Calculated properties

gaseous [LiF]2, name: lithium fluoride dimer / binary-encounter-Bethe (BEB) theory on G0W0 levels//ωB97X-D3(BJ) (remark: not checked against measurements) / ionization rate constant K_iz for Maxwellian electrons at T_e = 2 eV 5.8e-17 m³/s / ionization rate constant K_iz for Maxwellian electrons at T_e = 3 eV 6.6e-16 m³/s / ionization rate constant K_iz for Maxwellian electrons at T_e = 5 eV 5.3e-15 m³/s / ionization rate constant K_iz for Maxwellian electrons at T_e = 10 eV 3.2e-14 m³/s
SiH3(NiPr2) adsorbed on bare Ti(0001), coverage 0.84 per nm², reacted: split into SiC6H14N (on Ti) and 3 × H (on Ti), 3 Si-H bonds opened / rev-vdW-DF2 (remark: the same calculation in r2SCAN+rVV10 missed its lab check; the program warned about an electronic state; other products may be lower) / reactive adsorption energy relative to the gas-phase molecule (negative = exothermic) -4.96 eV